Calculated properties

Within DD-PBE0 on HSE06 geometries, a S substitutional on N adjacent to an O substitutional on N in wurtzite AlN (space group P6₃mc) (charge +1, spin 1/2, about C1 symmetry, nucleus: Al with 4 N at 1.88 to 1.91 Å, 3.25 Å from the atom with the most spin) (remark: this charge is never the stable one) is found to have a ²⁷Al quadrupolar coupling constant of -1.56 MHz and a net unpaired spin inside the atomic Voronoi polyhedron of 0.010 electrons.